DFT results

Within v2-sregTM, Pd₃SeS₅ (space group #146) ((0001) in-plane biaxial strain of -2%) is found to have a D(E) averaged from about 0.2 eV below to about 0.2 eV above E_F of 0.254 states/eV per atom.
Rh₄LiGaGe₂ (space group #123) (keeping the Co₄LiGaGe₂ lattice) was studied in DFT-PBEsol, where its D(E) averaged from about 0.2 eV below to about 0.2 eV above E_F equals 0.326 states/eV per atom.
Pt₃Ge (space group #140) (at p = 6 GPa) was studied in DFT-r2SCAN (remark: doubtful: the average over energy may be far from the value at the Fermi level itself, and can even change the other way), where its D(E) averaged from about 0.2 eV below to about 0.2 eV above E_F equals 0.229 states/eV per atom.
Within r²SCAN+rVV10, CoFe (space group #62) is found to have a D(E) averaged from about 0.2 eV below to about 0.2 eV above E_F of 0.620 states/eV per atom, a near-E_F spin polarization of -58.98 % and a maximum local spin moment of 2.960 μ_B. In the lab, CoFe (CuZn type, Pm-3m) shows an ordered moment of 3 μB (for Fe, ordered state).
La₅As₄Bi (space group #139) (-3% uniaxial deformation along [110]) was studied in AM05, where its D(E) averaged from about 0.2 eV below to about 0.2 eV above E_F equals 0.108 states/eV per atom.
CaNiSi₂ (space group #194) (uniaxially strained by +2% along [0001], zero transverse strain) was studied in DFT (LDA), where its D(E) averaged from about 0.2 eV below to about 0.2 eV above E_F equals 0.316 states/eV per atom.
Ni₈Mg (space group #139) was studied in DFT-HSE06, where its D(E) averaged from about 0.2 eV below to about 0.2 eV above E_F equals 0.217 states/eV per atom, its near-E_F spin polarization equals -0.92 % and its maximum local spin moment equals 0.799 μ_B.
RuSb (space group #62) was studied in revTPSS, where its D(E) averaged from about 0.2 eV below to about 0.2 eV above E_F equals 0.932 states/eV per atom.
Co₄Fe₃Ni (space group #115) (at p = 3 GPa) was studied in DFT (LDA) (remark: doubtful), where its D(E) averaged from about 0.2 eV below to about 0.2 eV above E_F equals 1.639 states/eV per atom, its near-E_F spin polarization equals 8.30 %, its maximum local spin moment equals 1.633 μ_B, its magnetocrystalline anisotropy per atom (positive favours an easy axis over an easy plane) equals -0.013 meV per atom, its magneto-crystalline anisotropy energy (MAE) per volume (positive values favour an easy axis) equals -0.207 MJ/m³ and its orbital part of the moment on the most strongly magnetic element equals 0.048 μ_B.
CoNiCu (space group #156) (at p = 4 GPa) was studied in rMS-RPBEl, where its D(E) averaged from about 0.2 eV below to about 0.2 eV above E_F equals 0.894 states/eV per atom, its average electron speed at the Fermi level equals 3.460 10⁵ m/s, its near-E_F spin polarization equals -65.11 % and its maximum local spin moment equals 1.838 μ_B.
Within mBEEF, Hf₃Ga₂ (space group #127) ((001) in-plane biaxial strain of +2%) is found to have a D(E) averaged from about 0.2 eV below to about 0.2 eV above E_F of 0.906 states/eV per atom and a mean in-plane stress (negative in compression) of 0.319 GPa.
Within DFT (LDA), Ba₂YZrO₆ (space group #12) ((010) in-plane biaxial strain of +1.5%) is found to have a D(E) averaged from about 0.2 eV below to about 0.2 eV above E_F of 1.012 states/eV per atom.
Within rVV10, InGa₃BAs₅ (space group #160) is found to have a D(E) averaged from about 0.2 eV below to about 0.2 eV above E_F of 0.035 states/eV per atom.
CoPd₄Ni₂Cu (space group #99) ((001) in-plane biaxial strain of +2%) was studied in DFT-PBEsol, where its D(E) averaged from about 0.2 eV below to about 0.2 eV above E_F equals 1.245 states/eV per atom, its near-E_F spin polarization equals -68.87 %, its maximum local spin moment equals 2.025 μ_B, its E_strained − E_unstrained equals 5.359 meV per atom and its mean in-plane stress (negative in compression) equals 3.082 GPa.
Within DFT-r2SCAN, CoNiW₂P₄ (space group #164) is found to have a D(E) averaged from about 0.2 eV below to about 0.2 eV above E_F of 0.310 states/eV per atom.
Zn₃BeN₂O (space group #123) was studied in PBEsol+U, where its D(E) averaged from about 0.2 eV below to about 0.2 eV above E_F equals 0.040 states/eV per atom.